Rb2HfO3 (Cmc21) was studied in r²SCAN (remark: without LO-TO splitting), where its top optical phonon equals 798 cm-1.

AgCuB2Se4 (P222_1) was studied in r²SCAN, where its shear modulus equals 35 GPa and its Young's modulus equals 93 GPa.

Within r2SCAN+rVV10, CsPrCoS3 (Cmcm) is found to have a density of 4.19 g/cm³ and an energy above competing phases of 32 meV/atom.

Within Boltzmann equation in r2SCAN+U, Mg4NiO5 (I4/mmm) (temperature: 300) is found to have a mean width of the phonons, as a share of their frequency, at 300 K by the Boltzmann equation in r2SCAN+U of 0.85 % and a share of the lattice thermal conductivity that is tunnelling between modes at 300 K by the Boltzmann equation in r2SCAN+U of 1.85 %.

Within r2SCAN, of the electrons alone, at long wavelengths, BeAlF5 (C2/c) is found to have a birefringence of 0.006 and a refractive index of 1.371.

Within PBEsol, Hg3In2 (I-43d) is found to have a volume of 26.6 Å³/atom.

a (0001)-oriented BaSnIr2O6 surface (P6_3/m) was studied in r²SCAN, where its surface energy equals 0.83 J/m2.

Within r²SCAN, Re4Pt3 (P-3m1) is found to have a shear modulus of 149 GPa and a Young's modulus of 391 GPa.

AlBPN (R3m) was studied in r2SCAN+rVV10, where its net moment equals 0.00 μB/atom.

Within HSE06+D3, PF3 (Pa-3) is found to have an energy of formation of -2.43 eV/atom.

Within r²SCAN, ZnSbAs (P4_12_12) is found to have a density of 5.34 g/cm³, an energy above competing phases of 0 meV/atom and a cohesive energy of 2.46 eV/atom.

Within r2SCAN+rVV10, calcite-type GaBO3 (R-3c) is found to have a bulk modulus of 220 GPa.

C14 VBe2 (P63/mmc) was studied in r²SCAN, where its volume equals 9.7 Å³/atom.

Ga4Ge3SiSe4 (P-3m1) was studied in r2SCAN+D4, where its energy of formation equals -0.45 eV/atom.

Hf7TiO16 (P1) was studied in G0W0 with spin-orbit coupling, where its theoretical band gap equals 5.32 eV.

BaSn5S6 (Pmn2_1) was studied in HSE06, where its theoretical least direct gap equals 1.59 eV.

Within r2SCAN+U, HgCo2O4 (Fd-3m) is found to have a bulk modulus of 204 GPa.

Within PBEsol, LaDyZn2Ga2 (P3m1) is found to have a volume of 20.8 Å³/atom.

Within r²SCAN, Ba2Bi2O (Pccm) is found to have an energy of formation of -1.43 eV/atom.

Within HSE06, Pb12Bi2Se15 (Cmcm) is found to have a theoretical band gap of 0.62 eV.

ScZr2 (P6/mmm) was studied in PBEsol, where its energy of formation equals -0.03 eV/atom.

The (111) surface of L12 HfPt3 (Pm-3m) was studied in r²SCAN, where its surface energy equals 1.93 J/m2.

L12 Cu3Ag (Pm-3m) was studied in anisotropic Eliashberg theory in r2SCAN, where its superconducting temperature by anisotropic Eliashberg theory in r2SCAN, with any correction for spin-orbit coupling equals 0.0 K.

Within rev-vdW-DF2, PbBiAsS (R3m) is found to have a density of 7.87 g/cm³ and an energy above competing phases of 37 meV/atom.